Simulation summary

Nb2CrFe (space group P4/mmm); DFT (r2SCAN); N_4d(EF) of Nb in states/(eV·Nb atom): 0.48; N_3d(EF) of Cr in states/(eV·Cr atom): 0.52; N_3d(EF) of Fe in states/(eV·Fe atom): 0.64
Ba3MgAu3 (space group C2/m); DFT (r2SCAN); distance between the nearest magnesium and gold atoms: 2.75 Å; nearest-neighbour spacing d(Au–Au): 3.09 Å; distance between the nearest barium and gold atoms: 3.35 Å
vacancy-ordered double perovskite Rb2HfCl6 (space group Fm-3m); r²SCAN+rVV10; distance between the nearest hafnium and chlorine atoms: 2.45 Å; distance between the nearest rubidium and chlorine atoms: 3.54 Å
tetragonal Cr₂MoV₃ (space group P4/mmm, tetragonal); DFT (r2SCAN) (remark: metallic, and in good metals electrons carry most of the heat); B/G: 2.27; longitudinal acoustic velocity: 5.75 km s⁻¹; transverse sound velocity: 3.03 km s⁻¹; average sound speed v_avg: 3.39 km s⁻¹; Debye temperature TD: 425 K; minimum lattice contribution to the thermal conductivity: 1.2 W m-1 K-1